Calculated properties

## tetragonal GaCaN (space group #123)
hybrid DFT (HSE06) results
density of states within about 0.2 eV of the Fermi level: 0.245 states/eV per atom
mean Fermi velocity: 7.392 10⁵ m/s